SevenNet-l3i5 (machine-learned potential) predicts that Ba3OS2 in P-3m1 (P-3m1 order with 33% unlike pairs) has a volume per atom of 29.2 Å³ per atom.
rev-vdW-DF2 predicts that AsOF in P2$_{1}$ has an electron band mass of 1.21 m0.
HSE06 predicts that AgLi$_{2}$AsI$_{6}$ in R-3 (at 2 GPa) has a volume per atom of 29.5 Å³ per atom.
PBEsol gives NbBi$_{3}$O$_{7}$ in C222$_{1}$ (ε$_{biax}$ = +2.4% in the (010) plane) a volume per atom of 15.1 Å³ per atom.